DFT results

Ti2MoFe (P4/mmm) was studied in r²SCAN, where its mean Bader charge on titanium atoms equals 1.13 e, its mean Bader charge on molybdenum atoms equals -1.12 e and its mean Bader charge on iron atoms equals -1.14 e. Within r²SCAN+U+rVV10, CrTlK2I6 (R-3, no. 148) is found to have an electron band mass of 3.40 m_0. Within r²SCAN, GaAuMn4N2 (P-6m2, no. 187) is found to have a net spin moment of 0.0 μ_B/atom. RuCuZnGa (Pmmm) was studied in r²SCAN, where its free-carrier plasma energy without interband screening equals 5.53 eV, its minimum unscreened plasma energy over polarizations equals 4.79 eV, its energy of the lowest-lying plasmon equals 17.08 eV, its localized surface plasmon resonance quality factor −ε_1/ε_2 at 633 nm equals 0.02, its solar absorptivity of the opaque material equals 45 % and its visible light transmission (VLT) through a 10 nm film equals 42 %.